the a-Al2O3–Bi3Hf interface was studied in r2SCAN meta-GGA (remark: a learned potential made the glass; this method failed a lab check: effective work function on HfO₂), where its effective work function of the metal on the dielectric equals 4.09 eV.

the a-Al2O3–Ti3Sb interface was studied in r2SCAN meta-GGA (remark: a learned potential made the glass; this method failed a lab check: effective work function on HfO₂), where its effective work function of the metal on the dielectric equals 3.66 eV.

Within r2SCAN meta-GGA, the a-Al2O3–W3Sn interface (remark: a learned potential made the glass; this method failed a lab check: effective work function on HfO₂) is found to have an effective work function of the metal on the dielectric of 4.45 eV.

Within r2SCAN meta-GGA, the a-HfO2–Nb3Zr interface (remark: a learned potential made the glass; this method failed a lab check: effective work function on HfO₂) is found to have an effective work function of the metal on the dielectric of 3.62 eV.